DFT results

When a (10-10) slab of hexagonal MgGdAg (P-62m) (13.2 Å thick) is calculated with LDA (VWN) (remark: not the ground state), the density of states within about 0.2 eV of the Fermi energy is 1.574 states/eV per atom, the spin polarization near E$_F$ is -31.70 % and the maximum local spin moment is 6.987 Bohr magnetons.